Simulation summary

We ran r²SCAN+U+rVV10 on KTlFeBr₅ (space group #15) and found that its electron mass (at 3° from a) is 22 m_e, its electron mass (at 3° from the normal to the ab plane) is 30 m_e and its electron mass (along b) is 31 m_e.
When PI3 (space group P63) is calculated with r²SCAN+rVV10, the electron mass (in the ab plane) is 1.1 m_e and the electron mass (along c) is 1.9 m_e.
When BaCo₂(AsO₄)₂ (space group #148) is calculated with r²SCAN+U, the electron mass (in the ab plane) is 0.40 m_e and the electron mass (along c) is 0.51 m_e.
We ran DFT-r2SCAN on Zn3GaB6PO12 (space group R3m) and found that its electron mass (in the ab plane) is 0.73 m_e and its electron mass (along c) is 0.45 m_e.
When CsYGeCl₆ (space group #149) is calculated with r²SCAN+rVV10, the electron mass (in the ab plane) is 2.0 m_e and the electron mass (along c) is 2.9 m_e.
We ran r²SCAN+rVV10 on Sr2SnTe2S2 (space group P21/m) and found that its electron mass (at 2° from c) is 0.11 m_e, its electron mass (along b) is 1.2 m_e and its electron mass (at 2° from the normal to the bc plane) is 1.6 m_e.
When Ga2Se2S (space group I41md) is calculated with r²SCAN+rVV10, the electron mass (in the ab plane) is 0.42 m_e and the electron mass (along c) is 0.45 m_e.
We ran r²SCAN+rVV10 on C4H12N6O3 (space group P-1) and found that its electron mass (at 14° from b) is 8.6 m_e and its electron mass (at 15° from a) is 22 m_e.
When CsNaZrSe₃ (space group #63) is calculated with r²SCAN+rVV10, the electron mass (along c) is 0.32 m_e, the electron mass (along a) is 0.62 m_e and the electron mass (along b) is 9.7 m_e.
We ran DFT-r2SCAN on Na₂MgNpS₄ (space group #10) and found that its electron mass (along b) is 2.2 m_e and its electron mass (at 2° from a) is 11 m_e.
When Ba₃LaAl₂O₈ (space group #13) is calculated with DFT-r2SCAN, the electron mass (along c) is 2.9 m_e.
We ran DFT-r2SCAN on ScGaAl₂S₆ (space group #15) and found that its electron mass (at 6° from c) is 0.41 m_e, its electron mass (along b) is 1.1 m_e and its electron mass (at 6° from the normal to the bc plane) is 3.1 m_e.
We ran DFT-r2SCAN on SrCa4P8 (space group C2/m) and found that its electron mass (at 8° from the normal to the bc plane) is 0.43 m_e, its electron mass (along b) is 0.45 m_e and its electron mass (at 8° from c) is 3.7 m_e.
When SiS2 (space group Pna21) is calculated with DFT-r2SCAN, the electron mass (along c) is 0.63 m_e, the electron mass (along b) is 1.3 m_e and the electron mass (along a) is 2.7 m_e.
When Na₂WCl₆ (space group #14) is calculated with r²SCAN+U+rVV10, the electron mass (along c) is 3.3 m_e and the electron mass (along b) is 8.4 m_e.
When CsGdHgTe3 (space group Cmcm) is calculated with r²SCAN+rVV10, the electron mass (along a) is 0.22 m_e, the electron mass (along c) is 0.39 m_e and the electron mass (along b) is 0.76 m_e.